First-principles data

compound; symmetry; functional; cell volume per atom [Å³ per atom]
In2GaAlSb4; P-4m2; SevenNet-l3i5 (machine-learned potential); 33.2